HSE gives Ga1 Lu1 O6 Zn3 (R3m) a calculated band gap of 3.27 eV.
HSE predicts that Ba2Mg3H10 (C2/m) has a calculated band gap of 4.04 eV.
r2SCAN+rVV10 gives α-GeS a density of 4.12 g/cm³, an energy above competing phases of 20 meV/atom and a cohesive energy of 3.85 eV/atom. Experiment gives it a density of 4.2 g/cm³ (orthorhombic, B16 type) and a cohesive energy of 715 kJ/mol (heats of formation).
r²SCAN gives Al1 C1 N1 Si1 (Pmn21) a shear modulus of 160 GPa and a Young's modulus of 386 GPa.
r2SCAN+rVV10 predicts that Au1 Bi4 Rh1 (P21/c) has a volume of 25.9 Å³/atom.
r²SCAN gives Bi2 Ga4 O9 (P21212) an energy of formation of -1.83 eV/atom.
r²SCAN gives Hf1 O4 Sn1 (P2/c) a density of 8.27 g/cm³, an energy above competing phases of 29 meV/atom and a cohesive energy of 6.30 eV/atom.
HSE gives perovskite GdInO3 a calculated least direct gap of 4.23 eV and a calculated band gap with spin-orbit coupling of 4.23 eV.
r²SCAN gives the (010) surface of Tb2Co2In (Cmmm) a work function of 3.86 eV.
r²SCAN gives rock-salt MgSe (Fm-3m) a lattice thermal conductivity in its best direction at 300 K by the Boltzmann equation in r2SCAN of 10.69 W/(m K).
G0W0 with spin-orbit coupling predicts that Ca4 Nb2 O9 (P-3c1) has a calculated band gap of 6.37 eV.
HSE predicts that Cr1 O4 Ta1 (P2/c) (remark: with a line 92% as strong at 116 cm⁻¹) has a frequency of the strongest Raman line in HSE06 of 635 cm⁻¹.
PBEsol, with HSE06's band energies predicts that Ag1 In1 Mg2 Te4 (I-42m) (carriers: holes) has a hole mobility from full matrix elements, along the best axis of 79 cm²/(V s), a hole mobility in the basal plane, where the crystal is tetragonal, trigonal or hexagonal of 79 cm²/(V s), a hole mobility along c, where the crystal is tetragonal, trigonal or hexagonal of 69 cm²/(V s), a weighted hole mobility, the mobility times the density-of-states mass to the power 3/2 of 78 cm²/(V s), a momentum relaxation time of holes of 30 fs and a size of the Seebeck coefficient with 10¹⁸ holes per cm³, by that model of 470 μV/K.
r²SCAN predicts that K1 Pb1 (I41/acd) has a calculated band gap of 0.71 eV.
Meep, on r2SCAN gives B1 Ti1 W1 (Cmcm) a contrast of the mask's dense lines of 92.4 % and a mask's difference in best focus between two pitches of 8.6 nm.
r2SCAN with independent particles and HSE06's gap gives CuAlSeS (I212121) a spread of the onset of absorption between polarisations of 0.21 eV, an electronic permittivity by independent particles of 6.02, a limiting solar efficiency of a film 500 nm thick of 6.6 % and an absorption coefficient at 589 nm of 0.00 per μm.